DFT results

| Compound | Space group | System | measured | Method | Remark | Result |
|---|---|---|---|---|---|---|
| hexagonal LaCo | #194 | - | - | r²SCAN | doubtful | total magnetic moment per atom 0.26 μB/atom |
| InSb2Se | - | sheet, two layers, turned 180°, Sb over Se | - | HSE06+D3(BJ) | - | electronic DOS in a window of about ±0.2 eV centered on the Fermi energy 0.380 states/eV per atom |
| MoP2 | Cmc21 | - | - | LDA | doubtful: it includes the strain energy of another functional's geometry | E_f -0.64 eV per atom |
| monoclinic ordered Zn0.5Cd0.5S0.25Se0.25Te0.5 | #5 | 1 + 1 superlattice | - | HSE06 | - | average distance from Zn to its 4 nearest neighbors 2.557 Å; average distance from Cd to its 4 nearest neighbors 2.709 Å |
| tetragonal SmCoSi | #129 | - | - | PBEsol | - | electronic DOS in a window of about ±0.4 eV centered on the Fermi energy 2.870 states/eV per atom; DOS spin polarization near EF 77.42 %; largest on-site spin moment 5.487 Bohr magnetons |
| tetragonal Pd2NiPtSi2 | #115 | 1 + 1 superlattice | - | r²SCAN+rVV10 | - | electronic DOS in a window of about ±0.4 eV centered on the Fermi energy 0.189 states/eV per atom |
| cubic Ir3Sn | #221 | - | - | PET-OMAD-S (machine-learned potential) | - | G_VRH 110.2 GPa; VRH Young's modulus 292.7 GPa; C11 386.0 GPa; C12 234.2 GPa; C44 141.4 GPa; maximum phonon frequency at Γ (simulation cell) 197.5 cm⁻¹ |
| tetragonal Ti2Rh | #139 | - | Ti2Rh (phase not stated): band gap = 0 eV (a metal, no gap) | HSE06 | - | computed band gap 0.00 eV |